DFT results

Hf(NH3)Cp2 adsorbed on Hf/N-terminated HfN(100) by rev-vdW-DF2 (remark: some starts fell apart, so it may be short-lived) → d_min(Hf–N), adsorbate Hf to surface N 2.19 Å, minimum Hf-Hf bond length between adsorbate and surface 3.11 Å, d_min(C–Hf), adsorbate C to surface Hf 2.37 Å, d_min(H–Hf), adsorbate H to surface Hf 2.29 Å, longest intra-adsorbate Hf-C bond length 2.60 Å, longest carbon-carbon bond length in the adsorbate 1.55 Å